trigonal TlInS (P3m1, trigonal) was studied in RPA@r2SCAN, where its energy of mixing from In2S and Tl2S in the P-3m1 structure equals -15.40 meV/atom.